Simulation summary

CuHg₂BS₄ (space group No. 82) (+0.75% uniaxial strain along [100]) was studied in HSE12s, where its calculated band gap Eg equals 1.38 eV.

MoCu₆Zn (space group No. 123) was studied in DFT (r2SCAN), where its min. optical phonon freq. at Γ (imag. as negative) equals 125.6 cm^-1.

magnesite (MgCO3) (space group R-3c) (+1.5% biaxial strain in the (0001) plane, other dimensions held) was studied in GLLB-SC, where its average electron effective mass equals 1.72 m_e.

Within DFT (LDA), Ba3Ca3Sr2Ta4O18 (space group P-6) (remark: doubtful: it includes the strain energy of another functional's geometry) is found to have a ΔHf of -3.31 eV per atom.

W₃Te₅Se (space group No. 8) was studied in rVV10, where its calculated band gap Eg equals 0.80 eV.

RhPt₃Zn₄ (space group No. 123) was studied in DFT (r2SCAN), where its min. optical phonon freq. at Γ (imag. as negative) equals 71.37 cm^-1.

BAl₃N₃Sb (space group No. 156) was studied in hybrid DFT (HSE06) (remark: doubtful: it includes the strain energy of another functional's geometry), where its ΔHf equals -0.61 eV per atom.

Experimentally, unstrained Ir (Fm-3m) has a resistivity of 5.3 μΩ cm (293 K) and an electron–phonon coupling constant of 0.34 (by McMillan's formula). Experimentally, unstrained Ir (cubic, Fm-3m) has a resistivity of 4.7 μΩ cm (273 K). face-centered cubic Ir (-1.6% biaxial strain in the (111) plane) was studied in DFT (PBEsol), where its phonon-limited basal-plane resistivity at 300 K equals 3.934 μΩ·cm, its phonon-limited resistivity along the c axis at 300 K equals 3.875 μΩ·cm, its λ equals 0.379 and its electronic MFP λe (T = 300 K) equals 9.958 nm.

PtAs (space group No. 164) was studied in HSE12s, where its density of states within about 0.2 eV of the Fermi energy equals 0.336 states/eV per atom and its ⟨vF⟩ equals 9.972 10⁵ m/s.

SrTiGe (space group No. 129) was studied in DFT (PBEsol) (remark: doubtful), where its net magnetic moment μ equals 0.04 Bohr magnetons per atom.

Within DFT (PBEsol), Hf₄InC₂As (space group No. 187) is found to have an electron-phonon resistivity at 300 K of 21.5 μΩ·cm.

SrInFeF6 (space group P3m1) was studied in DFT (PBEsol) (remark: without LO-TO splitting), where its top zone-centre optical mode equals 477 cm^-1.

Within DFT (r2SCAN), NH₄At (space group No. 215) is found to have a volume of 14.6 Å³/atom.

Within DFT (PBEsol), YSc₂InN₄ (space group No. 99) (+1.5% biaxial strain in the (001) plane) is found to have an energy relative to the unstrained structure of 5.607 meV per atom and a half-trace of the in-plane stress tensor (compression negative) of 4.888 GPa.

Within DFT (PBEsol), MgSnPAs (space group I212121) is found to have an average electron effective mass of 0.09 m_e.

V₂WMo (space group No. 225) was studied in DFT (PBEsol) (remark: without LO-TO splitting), where its top zone-centre optical mode equals 294 cm^-1.